Compound & Symmetry & Method & Lowest q = 0 optical phonon frequency ν_opt (minus sign if imaginary) [cm⁻¹] \\
\hline
Ir8Co & I4/mmm & PET-OMat-S (machine-learned potential) & 109.0 \\